First-principles data

* Sr2UCu2S5 (C2/m): MVS magnetic moment per atom 0.20 μ_B/atom
* Fe5Si (C2/m), FM: DFT (PBEsol) magnetic moment per atom 1.61 μ_B/atom